DFT results

According to PET-OMat-S (machine-learned potential), the (001) surface plane of monoclinic intermetallic LaZnGa<sub>3</sub> in P2<sub>1</sub>/m, #11 (22.8 Å thick film) has a surface formation energy of 0.74 J/m².

According to DFT-PBEsol, La5Ag4 in C2/m has a near-Fermi-level density of states (DOS, window half-width ≈ 0.2 eV) of 1.253 states/eV per atom, a G<sub>Hill</sub> of 12.90 GPa, an aggregate Young's modulus Y (VRH) of 35.48 GPa, a VRH Poisson's ratio of 0.375, a longitudinal wave speed c<sub>L</sub> in a polycrystal of 2.968 km/s and an isotropic aggregate V<sub>S</sub> of 1.328 km/s.

According to HISS, tetragonal BeSr<sub>3</sub>N<sub>2</sub>O in P4/mmm, #123 has an average electron effective mass of 0.34 m₀.

At the DFT-r2SCAN level, the (001) surface plane of monoclinic intermetallic Pt<sub>5</sub>PdCu<sub>6</sub> in P2/m, #10 (13.0 Å thick film) shows an avg. NN distance r<sub>NN</sub> of 2.622 Å, an extent of the slab's atomic coordinates along the surface normal of 10.85 Å and a shortest interatomic distance d<sub>min</sub> of 2.609 Å.